Simulation summary

With PBEsol on r2SCAN+rVV10 geometries, we obtain for a ferroelectric Pca2_1 Hf0.5Zr0.5O2(001) film sandwiched between Mo(110) electrodes under short-circuit conditions (8-cation-layer monodomain film, cation-ordered, biaxially strained by +1%, sharp interfaces, bcc Mo electrodes strained to the film lattice, P referenced to cubic fluorite) (remark: the same calculation in r2SCAN+rVV10 missed its lab check; includes any change in the interface's bonding) a change in the electron barrier on polarization switching (pointing away from the electrode minus toward it) of 0.34 eV.

With RPBE on r2SCAN+rVV10 geometries, we obtain for a shorted capacitor of polar (Pca21) Hf0.5Zr0.5O2 (001) between W(110) electrodes (8 cation planes thick, ordered alloy, bcc W strained to fit the film, abrupt single-domain model, polarization counted from cubic fluorite, with Al in place of all the outermost cations and 1/2 O removed for each outermost cation at its top interface, at the bottom electrode) (remark: the same calculation in r2SCAN+rVV10 missed its lab check; includes any change in the interface's bonding) a change in the electron barrier on polarization switching (pointing away from the electrode minus toward it) of -0.35 eV.

Calculations on a ferroelectric Pca2_1 Hf0.5Zr0.5O2(111) film sandwiched between Ru(0001) electrodes under short-circuit conditions (6 cation planes thick, ordered alloy, hcp Ru strained to fit the film, abrupt single-domain model, polarization counted from cubic fluorite, with Al in place of all the outermost cations and 1/2 O removed for each outermost cation at its top interface, at the top electrode) with RPBE on r2SCAN+rVV10 geometries (remark: the same calculation in r2SCAN+rVV10 missed its lab check; includes any change in the interface's bonding) yield a change in the electron barrier on polarization switching (pointing away from the electrode minus toward it) of 0.10 eV.

Calculations on a shorted capacitor of wurtzite Al0.67Sc0.33N (0001) between Pt(111) electrodes (8 cation planes thick, ordered alloy with zigzag chains of the rarer cation, fcc Pt strained to fit the film, abrupt single-domain model, with 1/3 H added for each outermost cation at its top interface, at the bottom electrode) with r2SCAN+rVV10 (remark: this method missed its lab check; includes any change in the interface's bonding) yield a change in the electron barrier on polarization switching (pointing away from the electrode minus toward it) of -0.30 eV, a change in the electron barrier on polarization switching (pointing away from the electrode minus toward it, scaled to a thick film) of -0.29 eV and an effective screening length of -0.012 Å.

Calculations on the short-circuited Pt/PbTiO3/Pt heterostructure (tetragonal P4mm film, all layers (001)-oriented) (17 cation planes thick, ending in PbO, fcc Pt strained to fit the film, abrupt single-domain model, with La in place of all the outermost cations at its top interface, at the top electrode) with PBEsol with a finer k-mesh on r2SCAN+rVV10 geometries (remark: the same calculation in r2SCAN+rVV10 missed its lab check; carriers spilled into the film in r2SCAN+rVV10, so barriers and fields reflect a pinned band edge, not the interface; a band edge is near the Fermi level in r2SCAN+rVV10, so carriers may spill into the film; includes any change in the interface's bonding) yield a change in the electron barrier on polarization switching (pointing away from the electrode minus toward it) of 1.83 eV.

Calculations on a shorted metal-ferroelectric-metal structure of Pca2_1 Hf0.5Zr0.5O2(001) with Ti-terminated TiN(111) as top and bottom electrodes (8 cation planes thick, ordered alloy, rock-salt TiN strained to fit the film, abrupt single-domain model, polarization counted from cubic fluorite, with 1/2 O added for each outermost cation at its top interface, at the bottom electrode) with TASK on r2SCAN+rVV10 geometries (remark: the same calculation in r2SCAN+rVV10 missed its lab check; includes any change in the interface's bonding) yield a change in the electron barrier on polarization switching (pointing away from the electrode minus toward it) of 0.48 eV.